First-principles data

r²SCAN run on Sr11P6O2 in Ibam finished: formation energy = -1.59 eV per atom
r²SCAN run on FeB in Cmcm finished: formation energy = -0.27 eV per atom [experiment: FeB (Pnma): formation enthalpy -71.1 kJ/mol (298 K)]
r²SCAN run on AlGaSiZr in I-4m2 finished: formation energy = -0.45 eV per atom
r²SCAN run on Cd7STe6 in R3m finished: formation energy = -0.58 eV per atom
r2SCAN+rVV10 run on BiIO12Zn6 in R-3 finished: formation energy = -1.25 eV per atom
r²SCAN run on AcF5Rb2 in Cmcm finished: formation energy = -3.65 eV per atom
r²SCAN run on C10CuN25Ti40 in C2/m, without spin polarization finished: formation energy = -1.57 eV per atom
r²SCAN run on O5SnTh2 in P4/nmm finished: formation energy = -3.47 eV per atom
r²SCAN run on Co2ZrO6 in Pbcn finished: formation energy = -1.93 eV per atom
HSE06 run on Co2LaO8PrSrTh in P4bm finished: formation energy = -2.88 eV per atom
r²SCAN run on MgIn2S4 in Pnma finished: formation energy = -0.99 eV per atom
r²SCAN run on As3Si4TeV4 in P4mm finished: formation energy = -0.38 eV per atom
r2SCANh run on CdGe3O24P6Sr2 in C2/c finished: formation energy = -2.42 eV per atom
r²SCAN run on Pd4Be3P in P4/mmm finished: formation energy = -0.51 eV per atom
r²SCAN run on Au2Fe2Rh in I4/mmm finished: formation energy = -0.02 eV per atom
r²SCAN run on Cu2Hf in I4/mmm finished: formation energy = -0.13 eV per atom